Simulation summary

Calculations on gaseous SiMe2(OH) (name: hydroxodimethylsilicon) with ωB97X-D3(BJ) yield a Hirshfeld charge on Si of 0.32 e, a lowest Hirshfeld charge on a single methyl ligand of -0.09 e, a q_max (Hirshfeld, single CH3 ligand) of -0.08 e, a net Hirshfeld charge of the hydroxide ligand of -0.15 e, an integrated spin density on the Si atom (Hirshfeld partitioning) of 0.72 and a Hirshfeld spin population per methyl ligand (minimum value) of 0.09.
With ωB97X-D3(BJ), we obtain for gaseous SiCl2(NEtMe) (name: dichloro(ethylmethylamido)silicon) a Hirshfeld charge on Si of 0.28 e, a partial charge per Cl atom (Hirshfeld) of -0.13 e, a Hirshfeld charge on the NEtMe ligand of -0.02 e, an integrated spin density on the Si atom (Hirshfeld partitioning) of 0.62, a Hirshfeld spin on each Cl of 0.11 and a Hirshfeld spin population of the ethylmethylamido group of 0.16.
Calculations on gaseous SiMe2(NH2)⁺ (singlet, cation of: amidodimethylsilicon) with ωB97X-D3(BJ) yield a Hirshfeld charge on Si of 0.69 e, a charge per CH3 ligand (Hirshfeld) of 0.10 e and an amido ligand charge (Hirshfeld) of 0.11 e.
Calculations on gaseous SiH2I2 (name: diiodosilane) with ωB97X-D3(BJ) yield a Hirshfeld charge on Si of 0.24 e, a partial charge per H atom (Hirshfeld) of -0.06 e and a partial charge per I atom (Hirshfeld) of -0.06 e.
With ωB97X-D3(BJ), we obtain for gaseous Si(OH)2⁺ (doublet, cation of: dihydroxosilicon) a Hirshfeld charge on Si of 0.88 e, a Hirshfeld (stockholder) charge on each hydroxo group of 0.06 e, an integrated spin density on the Si atom (Hirshfeld partitioning) of 0.74 and a sum of the O and H Hirshfeld spin populations in each hydroxo ligand of 0.13.
With ωB97X-D3(BJ), we obtain for gaseous Si(OMe)2(OtBu)⁺ (singlet, cation of: (tert-butoxo)dimethoxosilicon) a Hirshfeld charge on Si of 0.80 e, a Hirshfeld charge per OMe ligand of 0.04 e and a net charge on the t-BuO group from Hirshfeld population analysis of 0.12 e.
Calculations on gaseous SiCl4(PMe3) (name: tetrachloro(trimethylphosphine)silicon) with ωB97X-D3(BJ) yield a Hirshfeld charge on Si of 0.26 e, a minimum Hirshfeld charge on a single Cl atom of -0.20 e, a maximum Hirshfeld atomic charge q_max(Cl) of -0.14 e and a Hirshfeld charge on the trimethylphosphine ligand of 0.35 e.
Calculations on gaseous Si(OMe) (name: methoxosilicon) with ωB97X-D3(BJ) yield a Hirshfeld charge on Si of 0.14 e, a q_Hirshfeld(OMe) of -0.14 e, an integrated spin density on the Si atom (Hirshfeld partitioning) of 0.89 and an integrated spin density on the MeO moiety (Hirshfeld partitioning) of 0.11.
With ωB97X-D3(BJ), we obtain for gaseous SiH2(OMe)⁻ (singlet, anion of: dihydrido(methoxo)silicon) a Hirshfeld charge on Si of -0.28 e, a Hirshfeld charge on each terminal H atom bonded to the central Si of -0.17 e and a q_Hirshfeld(OMe) of -0.38 e.
Calculations on gaseous SiH3(iPr-amd)⁺ (doublet, rearranged, cation of: (N,N'-diisopropylacetamidinato)silane) with ωB97X-D3(BJ) yield a Hirshfeld charge on Si of 0.34 e and an integrated spin density on the Si atom (Hirshfeld partitioning) of 0.76.
With ωB97X-D3(BJ), we obtain for gaseous SiCpH3 (name: (cyclopentadienyl)silane) a Hirshfeld charge on Si of 0.31 e, a Hirshfeld charge of the cyclopentadienyl ligand of -0.07 e and a Hirshfeld charge on each terminal H atom bonded to the central Si of -0.08 e.
Calculations on gaseous SiF2(NHMe) (name: difluoro(methylamido)silicon) with ωB97X-D3(BJ) yield a Hirshfeld charge on Si of 0.44 e, a partial charge per F atom (Hirshfeld) of -0.20 e, a Hirshfeld charge on the methylamido ligand of -0.04 e, an integrated spin density on the Si atom (Hirshfeld partitioning) of 0.72, a Hirshfeld spin on each F of 0.07 and a Hirshfeld spin population on the methylamido ligand of 0.15.
Calculations on gaseous SiCl3Br (name: bromotrichlorosilane) with ωB97X-D3(BJ) yield a Hirshfeld charge on Si of 0.32 e, a partial charge per Cl atom (Hirshfeld) of -0.09 e and a Hirshfeld charge on Br of -0.06 e.
Calculations on gaseous SiH2(NMe3)⁻ (doublet, in loosely held pieces, anion of: dihydrido(trimethylamine)silicon) with ωB97X-D3(BJ) (remark: the ion is at best metastable) yield a Hirshfeld charge on Si of -0.56 e and an integrated spin density on the Si atom (Hirshfeld partitioning) of 0.86.
With ωB97X-D3(BJ), we obtain for gaseous SiCl(OMe) (name: chloro(methoxo)silicon) a Hirshfeld charge on Si of 0.30 e, a Hirshfeld charge on Cl of -0.17 e and a q_Hirshfeld(OMe) of -0.12 e.
Calculations on gaseous SiH2Cl⁻ (singlet, anion of: chlorosilyl radical) with ωB97X-D3(BJ) yield a Hirshfeld charge on Si of -0.29 e, a partial charge per H atom (Hirshfeld) of -0.16 e and a Hirshfeld charge on Cl of -0.39 e.
With ωB97X-D3(BJ), we obtain for gaseous SiH2MeCl⁻ (doublet, anion of: chloro(methyl)silane) (remark: the ion is at best metastable) a Hirshfeld charge on Si of 0.02 e, a min. Hirshfeld charge, single terminal H on central Si of -0.16 e, a Hirshfeld charge of the most positive terminal H attached to the central Si of -0.12 e, a Hirshfeld charge of the methyl ligand of -0.22 e, a Hirshfeld charge on Cl of -0.52 e and an integrated spin density on the Si atom (Hirshfeld partitioning) of 0.65.
Calculations on gaseous SiH(NHtBu)⁻ (doublet, anion of: (tert-butylamido)hydridosilicon) with ωB97X-D3(BJ) (remark: more diffuse functions might bind the anion more; the ion is at best metastable) yield a Hirshfeld charge on Si of -0.45 e, a net Hirshfeld charge on the single-atom hydrogen ligand of the central silicon of -0.17 e, a Hirshfeld charge on the tert-butylamido ligand of -0.38 e, an integrated spin density on the Si atom (Hirshfeld partitioning) of 0.80, a Hirshfeld spin density on the terminal H of the central Si atom of 0.04 and a Hirshfeld spin population on the tert-butylamido ligand of 0.16.
With ωB97X-D3(BJ), we obtain for gaseous Si(nPr)F3⁺ (doublet, cation of: trifluoro(propyl)silane) a Hirshfeld charge on Si of 0.73 e, a Hirshfeld charge on the propyl ligand of 0.64 e, a partial charge per F atom (Hirshfeld) of -0.12 e, an integrated spin density on the Si atom (Hirshfeld partitioning) of 0.15, a Hirshfeld spin population on the propyl ligand of 0.76 and a Hirshfeld spin on each F of 0.04.
With ωB97X-D3(BJ), we obtain for gaseous SiH2(iPr)⁺ (singlet, cation of: dihydrido(isopropyl)silicon) a Hirshfeld charge on Si of 0.61 e, a Hirshfeld charge on each terminal H atom bonded to the central Si of 0.00 e and a Hirshfeld partial charge of the i-Pr group of 0.39 e.
Calculations on gaseous Si(O)H⁺ (singlet, rearranged, cation of: hydridooxosilicon) with ωB97X-D3(BJ) yield a Hirshfeld charge on Si of 0.92 e, a Hirshfeld charge on O of -0.21 e and a Hirshfeld charge on H of 0.29 e.
With ωB97X-D3(BJ), we obtain for gaseous SiMe(OEt) (name: ethoxo(methyl)silicon) a Hirshfeld charge on Si of 0.23 e, a Hirshfeld charge of the methyl ligand of -0.10 e and a net charge on the OC2H5 ligand from Hirshfeld population analysis of -0.13 e.
With ωB97X-D3(BJ), we obtain for gaseous SiH2Cl⁺ (singlet, cation of: chlorosilyl radical) a Hirshfeld charge on Si of 0.80 e, a partial charge per H atom (Hirshfeld) of 0.03 e and a Hirshfeld charge on Cl of 0.14 e.
With ωB97X-D3(BJ), we obtain for gaseous Si(NEt2)(OMe)3⁺ (doublet, cation of: (diethylamino)trimethoxysilane) a Hirshfeld charge on Si of 0.59 e, a Hirshfeld charge of the diethylamido group of 0.58 e, a Hirshfeld charge per OMe ligand of -0.06 e, an integrated spin density on the Si atom (Hirshfeld partitioning) of 0.03, an integrated Hirshfeld spin density on the diethylamido ligand of 0.93 and a Hirshfeld spin population on each methoxy ligand of 0.02.
Calculations on gaseous SiCpMe3⁺ (doublet, cation of: (cyclopentadienyl)trimethylsilane) with ωB97X-D3(BJ) yield a Hirshfeld charge on Si of 0.43 e, a Hirshfeld charge of the cyclopentadienyl ligand of 0.64 e, a charge per CH3 ligand (Hirshfeld) of -0.02 e, an integrated spin density on the Si atom (Hirshfeld partitioning) of 0.01, a Hirshfeld spin density on the cyclopentadienyl ligand of 0.97 and a Hirshfeld spin density on each methyl ligand of 0.
Calculations on gaseous SiH2(NH2) (name: amidodihydridosilicon) with ωB97X-D3(BJ) yield a Hirshfeld charge on Si of 0.22 e, a Hirshfeld charge on each terminal H atom bonded to the central Si of -0.07 e, an amido ligand charge (Hirshfeld) of -0.07 e, an integrated spin density on the Si atom (Hirshfeld partitioning) of 0.73, a Hirshfeld spin population on each terminal H atom bonded to the central Si of 0.06 and a Hirshfeld spin population of the amido group of 0.15.
Calculations on gaseous SiH3(OEt)⁺ (doublet, cation of: ethoxysilane) with ωB97X-D3(BJ) yield a Hirshfeld charge on Si of 0.53 e, a Hirshfeld charge on each terminal H atom bonded to the central Si of -0.01 e, a net charge on the OC2H5 ligand from Hirshfeld population analysis of 0.53 e, an integrated spin density on the Si atom (Hirshfeld partitioning) of 0.03, a Hirshfeld spin population on each terminal H atom bonded to the central Si of 0.02 and a Hirshfeld spin population on the ethoxy ligand of 0.93.
With ωB97X-D3(BJ), we obtain for gaseous SiMe3(acac) (name: (acetylacetonato)trimethylsilane) a Hirshfeld charge on Si of 0.45 e, a charge per CH3 ligand (Hirshfeld) of -0.08 e and a Hirshfeld charge on the 2,4-pentanedionato ligand of -0.22 e.
Calculations on gaseous SiHMeCl⁺ (singlet, cation of: chlorohydrido(methyl)silicon) with ωB97X-D3(BJ) yield a Hirshfeld charge on Si of 0.73 e, a net Hirshfeld charge on the single-atom hydrogen ligand of the central silicon of 0.02 e, a Hirshfeld charge of the methyl ligand of 0.15 e and a Hirshfeld charge on Cl of 0.10 e.
Calculations on gaseous SiMe2(OtBu) (name: (tert-butoxo)dimethylsilicon) with ωB97X-D3(BJ) yield a Hirshfeld charge on Si of 0.31 e, a charge per CH3 ligand (Hirshfeld) of -0.08 e, a net charge on the t-BuO group from Hirshfeld population analysis of -0.13 e, an integrated spin density on the Si atom (Hirshfeld partitioning) of 0.70, a Hirshfeld spin density on each methyl ligand of 0.08 and a Hirshfeld spin population on the tert-butoxide ligand of 0.12.
Calculations on gaseous SiH2(OEt)⁻ (singlet, anion of: ethoxodihydridosilicon) with ωB97X-D3(BJ) yield a Hirshfeld charge on Si of -0.27 e, a Hirshfeld charge on each terminal H atom bonded to the central Si of -0.17 e and a net charge on the OC2H5 ligand from Hirshfeld population analysis of -0.38 e.
With ωB97X-D3(BJ), we obtain for gaseous SiOFBr⁻ (doublet, anion of: bromofluorooxosilicon) a Hirshfeld charge on Si of 0.16 e, a Hirshfeld charge on O of -0.58 e, a Hirshfeld charge on F of -0.26 e, a Hirshfeld charge on Br of -0.32 e, an integrated spin density on the Si atom (Hirshfeld partitioning) of 0.64 and an integrated spin density on the O atom (Hirshfeld partitioning) of 0.15.